r2SCAN+rVV10 with HSE06 band edges gives Mo0.5W0.5Te2 on MoSTe (remark: this method failed a lab check: barrier for holes) a valence band offset (bottom layer relative to the top layer) of 0.137 eV.
r2SCAN+rVV10 gives K (110) in contact with Pt2Si (100) a work of separation of 1.56 J m-2, a work of adhesion (lesser of the work of separation and twice the metal surface energy) of 0.26 J m-2, a wetting angle θ of 0 deg and an interfacial distance of 2.18 Å.
r2SCAN+rVV10 predicts that the c-BN (110)/fluorite-type RaF2 (110) interface has a work of separation of 0.85 J m-2, a shortest interatomic distance across the interface of 1.48 Å and an interfacial dipole shift of 2.74 eV.
r2SCAN with HSE06 band edges predicts that Zr2Si on Si(001), with segregated Er (remark: this method failed its lab check; 4f levels left out) has an n-type barrier height of 0.36 eV and a p-type barrier height of 0.76 eV.
r2SCAN+rVV10 with HSE06 band edges predicts that W(110) on Al2O3(100) (β-gallia structure) has an n-type barrier height of 2.36 eV. Measurements on W on Al2O3 find a Schottky barrier for electrons of 3.9 eV (film, STM hot-electron injection).
r2SCAN gives Sb_Si substitutional impurity at the NiSi(212)∥Si(001) interface (0.56×10¹⁴ per cm²) (remark: the contact is strongly strained; the reference site may not be converged; an idealized interface; this method failed its lab check) an interface segregation energy E_seg with respect to bulk Si of -0.75 eV and a segregation energy E_seg from the NiSi interior of -1.23 eV.
r2SCAN+rVV10 predicts that Fd-3m ZrMo2(100) on C2/m Ni3Sn4(100) has a work of separation of 3.99 J m-2, a shortest interatomic distance across the interface of 2.41 Å and a ΔΦ (film relative to the substrate) of -0.60 eV.
r2SCAN gives a substitutional Ga impurity (Ge or Si site) at the Si0.75Ge0.25-on-Si(001) interface (1.69×10¹⁴ per cm²) (remark: the alloy is an ordered stand-in) an energy with respect to the main interfacial site when replacing Si in the silicon interior of 0.15 eV, an energy at the substitutional site in the sixth Si atomic layer relative to the main interface site of 0.14 eV, an E_rel (substitutional, Si atomic layer 3, main interface site = 0) of 0.12 eV, a relative energy (Si site in the 2nd Si atomic layer vs. main interface site) of 0.10 eV, a relative energy when substituting for Si in the first Si atomic layer (main interface site = 0) of 0.10 eV and a ΔE vs. main interface site (Si site, Si0.75Ge0.25 atomic layer 1) of 0.03 eV.
r2SCAN+rVV10 gives the tetragonal NbAs (101)/orthorhombic Zn2SnO4 (010) [spinel (110)] interface (remark: this method failed a lab check: work of separation) a work of separation of 2.58 J m-2.
r2SCAN predicts that a NbZn3 contact on InGaP2 (001) has an interfacial energy σ of 0.83 J m-2.
r2SCAN+rVV10 with HSE06 band edges predicts that a cubic HfRu (110) contact on cubic CdTe (110) (remark: this method failed a lab check: a barrier's change between two metals on one substrate) has an n-type barrier height of -0.29 eV and a p-type barrier height of 1.58 eV.
r2SCAN+rVV10 predicts that the α-CdP2 (100)/orthorhombic Rh2O3 (100) interface has a work of separation of 2.06 J m-2, a shortest interatomic distance across the interface of 2.22 Å and an interfacial dipole shift of -0.91 eV.
r2SCAN with HSE06 band edges predicts that a MgRh contact on SiGe (110) (remark: this method failed its lab check) has an n-type barrier height of 0.78 eV and a p-type barrier height of 0.25 eV.
r2SCAN+rVV10 predicts that the orthorhombic BeSiN2 (100)/cubic Mg2Sn (111) interface has a work of separation of 1.59 J m-2, a shortest interatomic distance across the interface of 2.02 Å and an interfacial dipole shift of 1.28 eV.
r2SCAN+rVV10 predicts that Fe (110) in contact with NaCl (001) (remark: this method failed a lab check: a work of adhesion's change between two substrates) has a work of separation of 0.47 J m-2, a work of adhesion (lesser of the work of separation and twice the metal surface energy) of 0.47 J m-2 and a wetting angle θ of 146 deg.
r2SCAN predicts that IrTi on a-Al2O3 (remark: a learned potential made the glass; this method failed a lab check: effective work function on HfO₂) has an effective work function of 4.021 eV.
r2SCAN+rVV10 gives Li(110) on Zr-ended ZrB2(0001) (aluminium diboride structure) a work of separation of 1.96 J m-2, a work of adhesion (lesser of the work of separation and twice the metal surface energy) of 1.10 J m-2, a wetting angle θ of 0 deg and an interfacial distance of 2.77 Å.
r2SCAN with HSE06 band edges gives a CoSi contact on GaAs (001) (remark: this method failed a lab check: a barrier's change between two contacts on one III–V crystal; this method failed a lab check: a barrier's change between two nitrides or other such compounds on Si or Ge) an n-type barrier height of 0.69 eV and a p-type barrier height of 0.54 eV.
r2SCAN with HSE06 band edges predicts that a TaPd2 contact on ZnO (0001) (remark: this method failed its lab check) has an n-type barrier height of -0.83 eV and a p-type barrier height of 3.33 eV.
r2SCAN gives Cr3Si on BAs(001) an interfacial energy σ of 1.73 J m-2.
r2SCAN+rVV10 predicts that Pt (111) in contact with LaAlO3 (11−20) (remark: this method failed a lab check: a work of adhesion's change between two substrates) has a work of separation of 1.37 J m-2, a work of adhesion (lesser of the work of separation and twice the metal surface energy) of 1.37 J m-2 and a wetting angle θ of 110 deg.
r2SCAN+rVV10 gives the orthorhombic Ni3B (010)/cubic SiGe (110) interface (remark: this method failed a lab check: work of separation) a work of separation of 4.40 J m-2.
r2SCAN gives a CoAl contact on 4H-SiC (000-1) an interfacial energy σ of 1.64 J m-2.
HSE06 + SOC predicts that the CdS0.625Se0.1875Te0.1875/Hg0.6875Mg0.3125S0.375Se0.625 heterojunction, pseudomorphic on InP(001) has a conduction band offset (second layer relative to the first layer) of -0.546 eV, a valence band offset (first layer relative to the second layer) of 0.010 eV, a calculated Eg(first layer) of 1.434 eV and a calculated Eg(second layer) of 0.899 eV.
r2SCAN+rVV10 with HSE06 band edges gives Re (0001) in contact with WO3 (001) (remark: the interface didn't stay intact) an n-type barrier height of 0.11 eV.
a dielectric-dependent hybrid + SOC gives the BaZr0.75Hf0.25O3/Sr0.5Pb0.5HfO3 heterojunction, pseudomorphic on BaZr0.75Hf0.25O3(001) a valence band offset (first layer relative to the second layer) of -0.860 eV, a calculated Eg(first layer) of 5.263 eV and a calculated Eg(second layer) of 4.476 eV.
r2SCAN+rVV10 gives Pd(001) on TaSi2(10−11) (C40 structure) an interfacial distance of 0.73 Å.
r2SCAN+rVV10 with HSE06 band edges gives a cubic LaPd3 (100) contact on monoclinic AlNbO4 (001) (remark: this method failed a lab check: a barrier's change between two metals on one substrate) an n-type barrier height of 0.96 eV and a p-type barrier height of 4.16 eV.
r2SCAN predicts that a Tb contact on β-Ga2O3 (-201) has an interfacial energy σ of -7.71 J m-2.
r2SCAN+rVV10 with HSE06 band edges predicts that P63/mmc GaSe(0001) on Pmc21 AlGaN2(110) [wurtzite (10-10)] has a valence band offset (film relative to the substrate) of 1.06 eV and a conduction band offset (film relative to the substrate) of -1.53 eV.
a dielectric-dependent hybrid + SOC gives the β-Ga2O3/β-In0.25Ga1.75O3 heterojunction, pseudomorphic on β-Ga2O3(−201) (remark: this method failed a lab check: barrier for holes) a valence band offset (first layer relative to the second layer) of -0.145 eV.
HSE06 + SOC gives the In0.625Ga0.375As0.5625Sb0.4375/InAs heterojunction, pseudomorphic on GaSb(001) a conduction band offset (second layer relative to the first layer) of -0.286 eV, a valence band offset (first layer relative to the second layer) of 0.341 eV, a calculated Eg(first layer) of 0.207 eV and a calculated Eg(second layer) of 0.263 eV.